Compound & Symmetry & Case & Theory & Remark & Result \\
\hline
Rh7Cd & #225 & - & LDA & - & electronic density of states near the Fermi level (within about 0.2 eV) 1.261 states/eV per atom \\
Co2PtNi3 & #156 & under biaxial strain of -3.6% in the (0001) plane & TASK & - & electronic density of states near the Fermi level (within about 0.2 eV) 0.965 states/eV per atom; spin polarization P close to the Fermi level -75.24 %; highest spin moment of any atom 1.974 μ_B \\
Hf5Zn2Al & #139 & - & PBEsol & - & electronic density of states near the Fermi level (within about 0.2 eV) 0.824 states/eV per atom; Hill-averaged shear modulus G_H 50.40 GPa; Young's modulus E in the Hill approximation 132.2 GPa; elastic constant C11 172.2 GPa; elastic constant C12 81.08 GPa; elastic constant C13 100.7 GPa \\
Ta5AgIn4 & #123 & external pressure of 16 GPa & MGGAC & - & electronic density of states near the Fermi level (within about 0.2 eV) 0.491 states/eV per atom \\
Mo2TiSiC4 & #156 & - & HSE06 & - & electronic density of states near the Fermi level (within about 0.2 eV) 0.391 states/eV per atom \\
Co5Ni & #65 & - & HSE06 & - & electronic density of states near the Fermi level (within about 0.2 eV) 0.333 states/eV per atom; spin polarization P close to the Fermi level -45.79 %; highest spin moment of any atom 2.064 μ_B \\
FeMn5 & P4/mmm & on the lattice of FeNi5 & PBEsol & doubtful & electronic density of states near the Fermi level (within about 0.2 eV) 1.311 states/eV per atom; spin polarization P close to the Fermi level -10.34 %; highest spin moment of any atom 1.266 μ_B \\
C11b Cr2Al & I4/mmm & +2% uniaxial strain along [100] & WC & - & electronic density of states near the Fermi level (within about 0.2 eV) 0.867 states/eV per atom; Fermi-surface average of v_F 2.686 10⁵ m/s \\
Mn2Al & P-62m & - & SCAN+rVV10 & - & electronic density of states near the Fermi level (within about 0.2 eV) 0.713 states/eV per atom; spin polarization P close to the Fermi level -18.29 %; highest spin moment of any atom 3.005 μ_B \\
Zr2Fe2Cu & #15 & - & r²SCAN+rVV10 & - & electronic density of states near the Fermi level (within about 0.2 eV) 0.955 states/eV per atom \\
WAs2 & C2/m & +2.4% biaxial strain in the (100) plane & r²SCAN & - & electronic density of states near the Fermi level (within about 0.2 eV) 0.342 states/eV per atom; ΔE vs. the undeformed cell 16.66 meV per atom; half-trace of the in-plane stress tensor (compression negative) 6.510 GPa \\
VPtAl & P63/mmc & - & r²SCAN & - & electronic density of states near the Fermi level (within about 0.2 eV) 0.954 states/eV per atom; spin polarization P close to the Fermi level 60.85 %; highest spin moment of any atom 1.979 μ_B \\
YNi2Ga & #194 & - & LAK & - & electronic density of states near the Fermi level (within about 0.2 eV) 0.560 states/eV per atom \\
ZrPdCuIn & F-43m & on the lattice of TiPdCuIn & LAK & - & electronic density of states near the Fermi level (within about 0.2 eV) 0.347 states/eV per atom; Fermi-surface average of v_F 4.900 10⁵ m/s \\
Ti2SnS3Se3 & #156 & - & rev-vdW-DF2 & - & electronic density of states near the Fermi level (within about 0.2 eV) 0.202 states/eV per atom \\
TaSn2S6 & R-3 & - & HSE06+D3(BJ) & - & electronic density of states near the Fermi level (within about 0.2 eV) 0.179 states/eV per atom \\
Ir5Pd & #123 & at the lattice parameters of Pt5Pd & r²SCAN+rVV10 & - & electronic density of states near the Fermi level (within about 0.2 eV) 1.103 states/eV per atom \\
1T''-VTe2 & C2/m & +3.6% shear strain between [100] and [010] & rev-vdW-DF2 & - & electronic density of states near the Fermi level (within about 0.2 eV) 0.573 states/eV per atom; ΔE vs. the undeformed cell 3.434 meV per atom; stress in shear 1.250 GPa \\
Pt3HgIn2 & #123 & (001) plane strained biaxially by +4.5%, remaining dimensions unchanged & BEEF-vdW & doubtful: it relaxed to a cell whose proportions differ from the given one's by over 8% & electronic density of states near the Fermi level (within about 0.2 eV) 0.479 states/eV per atom; ΔE vs. the undeformed cell 45.48 meV per atom; half-trace of the in-plane stress tensor (compression negative) 7.024 GPa \\
Al5N3P2 & #139 & at the lattice parameters of Al5N3As2 & r²SCAN & - & electronic density of states near the Fermi level (within about 0.2 eV) 0.220 states/eV per atom \\
Sc3RhRu2Ge3 & #38 & - & r²SCAN & - & electronic density of states near the Fermi level (within about 0.2 eV) 0.397 states/eV per atom \\
ordered Sr0.5Ca0.5P2 & #5 & external pressure of 1 GPa & HSE12 & doubtful: the k-mesh, or the interpolation on it, may be too coarse & electronic density of states near the Fermi level (within about 0.2 eV) 0.143 states/eV per atom \\
AuSnBi & F-43m & - & r²SCAN & - & electronic density of states near the Fermi level (within about 0.2 eV) 0.356 states/eV per atom; Fermi-surface average of v_F 6.995 10⁵ m/s \\
Co2Cu7 & #162 & - & mBEEF & - & electronic density of states near the Fermi level (within about 0.2 eV) 0.513 states/eV per atom; spin polarization P close to the Fermi level -42.69 %; highest spin moment of any atom 1.763 μ_B \\